Computed values

Rh_5 cluster adsorbed on Rh(111), most stable structure that is 3D or stands on the surface / GGA-PBEsol / shortest Rh-Rh internuclear distance in the cluster: 2.51 Å / shortest adsorbate–Rh(surface) distance: 2.47 Å / net Bader charge of the cluster: 0.10 e / cluster-projected net spin moment, Hirshfeld scheme: 1.9 μB / E_adh (vs. isolated cluster at its as-adsorbed geometry, positive if bound): 11.15 eV
rhodium cluster containing 4 atoms, supported on silver(111), most stable structure that is 3D or stands on the surface / r²SCAN+rVV10 (remark: its magnetic state differs between methods) / shortest Rh-Rh internuclear distance in the cluster: 2.41 Å / shortest adsorbate–Ag(surface) distance: 2.69 Å / net Bader charge of the cluster: -0.05 e / cluster-projected net spin moment, Hirshfeld scheme: 5.8 μB / E_adh (vs. isolated cluster at its as-adsorbed geometry, positive if bound): 5.56 eV
a 4-atom Rh cluster on α-cristobalite SiO2(101) with 4.9 single silanols per nm², lowest heaped or upright form / r²SCAN+rVV10 (remark: may include a change of the surface itself) / shortest Rh-Rh internuclear distance in the cluster: 2.37 Å / shortest adsorbate–H(surface) distance: 2.20 Å / net Bader charge of the cluster: 0.13 e / cluster-projected net spin moment, Hirshfeld scheme: 0.0 μB / E_adh (vs. isolated cluster at its as-adsorbed geometry, positive if bound): 2.00 eV
a 5-atom Rh cluster on bare θ-TaN(0001), ending in Ta, lowest flat-lying form / GGA-PBEsol / shortest Rh-Rh internuclear distance in the cluster: 2.90 Å / shortest adsorbate–Ta(surface) distance: 2.45 Å / net Bader charge of the cluster: -3.84 e / cluster-projected net spin moment, Hirshfeld scheme: 0.0 μB / E_adh (vs. isolated cluster at its as-adsorbed geometry, positive if bound): 30.47 eV
a 2-atom Rh cluster on monolayer MoS2, lowest flat-lying form / r²SCAN+rVV10 / shortest Rh-Rh internuclear distance in the cluster: 2.89 Å / shortest adsorbate–S(surface) distance: 2.18 Å / net Bader charge of the cluster: 0.41 e / cluster-projected net spin moment, Hirshfeld scheme: 1.4 μB / E_adh (vs. isolated cluster at its as-adsorbed geometry, positive if bound): 5.04 eV
Rh2 supported on Si(100)-2×1 saturated with NH2 and H (one of each per dimer, all NH2 on the same side of the row), putative ground state, reactive adsorption included / r²SCAN+rVV10 (remark: may include a change of the surface itself; an atom lies within the surface; it reacts with the surface, and a lower structure may well be missing) / shortest Rh-Rh internuclear distance in the cluster: 2.99 Å / shortest adsorbate–Si(surface) distance: 2.26 Å / net Bader charge of the cluster: -1.51 e / cluster-projected net spin moment, Hirshfeld scheme: 0.0 μB / E_adh (vs. isolated cluster at its as-adsorbed geometry, positive if bound): 8.81 eV
Rh_5/RuO2(110) (clean surface), most stable of the structures adsorbed flat / GGA-PBEsol (remark: the slab's magnetism may be an artefact) / shortest Rh-Rh internuclear distance in the cluster: 2.43 Å / shortest adsorbate–O(surface) distance: 1.93 Å / net Bader charge of the cluster: 1.67 e / cluster-projected net spin moment, Hirshfeld scheme: 0.0 μB / E_adh (vs. isolated cluster at its as-adsorbed geometry, positive if bound): 10.82 eV
Rh_3/Gr, most stable structure that is 3D or stands on the surface / r²SCAN+rVV10 / shortest Rh-Rh internuclear distance in the cluster: 2.37 Å / shortest adsorbate–C(surface) distance: 2.18 Å / net Bader charge of the cluster: 0.32 e / cluster-projected net spin moment, Hirshfeld scheme: 4.8 μB / E_adh (vs. isolated cluster at its as-adsorbed geometry, positive if bound): 1.82 eV
Rh_6 cluster on the bare TiN(111) surface with Ti as the outermost layer, most stable of the structures adsorbed flat / GGA-PBEsol (remark: the slab's magnetism may be an artefact) / shortest Rh-Rh internuclear distance in the cluster: 2.77 Å / shortest adsorbate–Ti(surface) distance: 2.41 Å / net Bader charge of the cluster: -4.84 e / cluster-projected net spin moment, Hirshfeld scheme: 0.0 μB / E_adh (vs. isolated cluster at its as-adsorbed geometry, positive if bound): 27.55 eV
Rh_5/GaN(10-10) (clean surface), most stable of the structures adsorbed flat / r²SCAN+rVV10 / shortest Rh-Rh internuclear distance in the cluster: 2.33 Å / shortest adsorbate–N(surface) distance: 1.96 Å / net Bader charge of the cluster: 0.12 e / cluster-projected net spin moment, Hirshfeld scheme: 2.8 μB / E_adh (vs. isolated cluster at its as-adsorbed geometry, positive if bound): 11.86 eV
3-atom Rh cluster on hydroxylated α-Al2O3(0001), with 15.3 bridging OH per nm², most stable structure that is 3D or stands on the surface / r²SCAN+rVV10 / shortest Rh-Rh internuclear distance in the cluster: 2.34 Å / shortest adsorbate–H(surface) distance: 2.19 Å / net Bader charge of the cluster: 0.00 e / cluster-projected net spin moment, Hirshfeld scheme: 4.9 μB / E_adh (vs. isolated cluster at its as-adsorbed geometry, positive if bound): 2.00 eV